* dried non-crystalline SiO2 with strained, surface-exposed Si and free OH at an areal density of 1.4 nm⁻², surface Si atom (bonded to 3 O, and to Cl of the adsorbate; 1.5 Å below the adsorbate-free surface's top heavy atom) beside reacted HfCl4 (split into Cl3Hf (on O) and Cl (on Si)), surface coverage 0.69 nm⁻²: r²SCAN ΔSCF on r²SCAN+rVV10 geometries (remark: its lab check passed, but had no case like this; one small patch, and a learned potential made the glass; the surface is metastable, as it has a lower form; other products may be lower) Si 2p3/2 binding energy (referenced to the vacuum level of the adsorbate-free surface, calibrated to one measured line) 109.17 eV, EB(Si 2p3/2) − EB(substrate Si 2p3/2) 0.36 eV, initial-state contribution to the substrate-referenced silicon 2p3/2 binding-energy shift 0.48 eV, final-state term of ΔEB(Si 2p3/2) relative to the substrate peak -0.12 eV
* p(2×2) asymmetric-dimer reconstruction of clean Si(100), surface Si atom (bonded to 3 Si, and to Hf of the adsorbate; 0.3 Å below the adsorbate-free surface's top heavy atom) beside the adsorbed product of the step HfCp(NMe2)3 → Hf(C5H5)(NMe2)2* + NMe2*, surface coverage 0.85 nm⁻²: PBEsol ΔSCF on r²SCAN+rVV10 geometries (remark: its lab check passed, but had no case like this; the product may have lower forms) Si 2p3/2 binding energy (referenced to the vacuum level of the adsorbate-free surface, calibrated to one measured line) 104.11 eV, EB(Si 2p3/2) − EB(substrate Si 2p3/2) -0.23 eV
* clean NiSi(010) slab (Miller indices referred to the Pnma cell with b shortest), surface Si atom (bonded to 4 Ni and Si, and to Cl of the adsorbate; 0.1 Å above the adsorbate-free surface's top heavy atom; one of 2 alike) beside intact adsorbed SnCl4, surface coverage 0.89 nm⁻²: PBEsol ΔSCF on r²SCAN+rVV10 geometries (remark: its lab check passed, but had no case like this; the thin slab distorts; the surface is metastable, as it has a lower form; partly dissociated, with a bond stretched by over 18%; at best metastable, as a reacted form is lower) Fermi-referenced Si 2p3/2 XPS binding energy calibrated to a single measured peak 100.07 eV, EB(Si 2p3/2) − EB(substrate Si 2p3/2) 0.31 eV
* β-Si3N4(0001) with 6.0 NH2 and 6.0 NH per nm², Si atom (in C4H12NSi; bonded to N and 2 C, and to N of the surface) of the adsorbed product of the step N-H* + SiMe2(NMe2)2 → N-SiMe2(NMe2)* + HNMe2, coverage 0.67 per nm²: r²SCAN ΔSCF on r²SCAN+rVV10 geometries (remark: its lab check passed, but had no case like this; the product may have lower forms) Si 2p3/2 binding energy (referenced to the vacuum level of the adsorbate-free surface, calibrated to one measured line) 104.86 eV, EB(Si 2p3/2) − EB(substrate Si 2p3/2) 0.19 eV, initial-state contribution to the substrate-referenced silicon 2p3/2 binding-energy shift -0.22 eV, final-state term of ΔEB(Si 2p3/2) relative to the substrate peak 0.41 eV
* bare α-Al2O3(0001), Si atom (in C2H7Si; bonded to H and 2 C, and to O of the surface) of reacted SiHMe3 (split into C2H7Si (on Al and O) and CH3 (on Al)), coverage 0.73 per nm²: r²SCAN ΔSCF on r²SCAN+rVV10 geometries (remark: its lab check passed, but had no case like this; other products may be lower) Si 2p3/2 binding energy (referenced to the vacuum level of the adsorbate-free surface, calibrated to one measured line) 106.84 eV
* pristine C54 TiSi2(001), surface Si atom (bonded to 2 Si and 4 Ti, and to C of the adsorbate; 0.1 Å above the adsorbate-free surface's top heavy atom) beside intact adsorbed EtCOOH, surface coverage 0.64 nm⁻²: RPBE ΔSCF on r²SCAN+rVV10 geometries (remark: its lab check passed, but had no case like this; the thin slab distorts; the surface is metastable, as it has a lower form; a bond of the surface opens) Fermi-referenced Si 2p3/2 XPS binding energy calibrated to a single measured peak 99.40 eV, EB(Si 2p3/2) − EB(substrate Si 2p3/2) 0.32 eV